DFT results

We ran DFT (LDA) on the (010) face of orthorhombic Al6CuRu3 in Amm2, #38 (thickness t = 8.7 Å) and found that its density of electronic states g(E) within roughly 0.2 eV on either side of the Fermi level is 0.426 states/eV per atom.

We ran PET-OMat-S (machine-learned potential) on a neutral tin self-interstitial (Sn_i) in monoclinic SnZnSi2O7 in C2/c, #15 (44 atoms per supercell, pure elements as reference) and found that its energy of formation is 3.96 eV.

When orthorhombic tantalum pentoxide (Ta2O5) in Pmmn, #59 is calculated with HSEsol, the calculated maximum bandgap in the neighbourhood of the Fermi energy is 3.730 eV and the calculated E_gap (HOMO-LUMO) is 3.730 eV. As measured, Ta2O5 (phase not stated) has a band gap of 3.9 eV.

When neutral interstitial carbon (C_i) in tetragonal NiRh4 in I4/mmm, #139 (Rh-rich limit, 25-atom supercell) is calculated with r2SCAN-L (remark: doubtful: it includes the strain energy of another functional's geometry), the energy of formation is 0.99 eV.